First-principles data

| Compound | Symmetry | Method | Result |
|---|---|---|---|
| MgZn5S3Te3 | P3m1 | MACE-MPA-0 (machine-learned potential) | VRH shear modulus G 12.57 GPa; Young's modulus (Voigt–Reuss–Hill average) 34.43 GPa; C11 63.03 GPa; C12 37.48 GPa; C13 25.44 GPa; C33 95.20 GPa |
| Ni6Cu5Al | Immm | EAM (force field) | VRH shear modulus G 60.77 GPa; Young's modulus (Voigt–Reuss–Hill average) 156.8 GPa; Poisson's ratio (Voigt–Reuss–Hill average) 0.290; longitudinal acoustic velocity (polycrystalline average) 4.971 km/s; transverse acoustic velocity vT in polycrystalline form 2.703 km/s; θD^el 396.7 K |
| Cs2NiBr5 | P4/mmm | HSE06 | VRH shear modulus G 5.92 GPa; Young's modulus (Voigt–Reuss–Hill average) 14.84 GPa; highest Γ-point phonon frequency of the simulation cell 273.0 cm^-1; maximum spin magnetic moment on a single atom 1.137 μB; Poisson's ratio (Voigt–Reuss–Hill average) 0.253; longitudinal acoustic velocity (polycrystalline average) 2.142 km/s |
| Ta2W3Al2 | R-3m | PET-OMat-S (machine-learned potential) | VRH shear modulus G 44.52 GPa; Young's modulus (Voigt–Reuss–Hill average) 124.2 GPa; C11 312.2 GPa; C12 166.7 GPa; C13 103.0 GPa; C33 407.9 GPa |
| ScIrCoSi | F-43m | PET-OMat-S (machine-learned potential) | VRH shear modulus G 53.13 GPa; Young's modulus (Voigt–Reuss–Hill average) 145.4 GPa; C11 238.0 GPa; C12 158.1 GPa; C44 64.28 GPa; Poisson's ratio (Voigt–Reuss–Hill average) 0.369 |
| Li2CuPS4 | Pc | PET-MAD-S 1.6 (machine-learned potential) | VRH shear modulus G 20.37 GPa; Young's modulus (Voigt–Reuss–Hill average) 53.14 GPa; Poisson's ratio (Voigt–Reuss–Hill average) 0.304; longitudinal acoustic velocity (polycrystalline average) 5.257 km/s; transverse acoustic velocity vT in polycrystalline form 2.787 km/s; θD^el 349.2 K |
| MnCo7 | Im-3m | MEAM (force field) | VRH shear modulus G 57.72 GPa; Young's modulus (Voigt–Reuss–Hill average) 157.6 GPa; C11 214.4 GPa; C12 184.3 GPa; C44 129.1 GPa; Poisson's ratio (Voigt–Reuss–Hill average) 0.365 |
| MgCo2O3 | C2/m | rigid-ion Morse (force field) | VRH shear modulus G 96.29 GPa; Young's modulus (Voigt–Reuss–Hill average) 241.1 GPa; Poisson's ratio (Voigt–Reuss–Hill average) 0.252; longitudinal acoustic velocity (polycrystalline average) 7.256 km/s; transverse acoustic velocity vT in polycrystalline form 4.178 km/s; θD^el 651.2 K |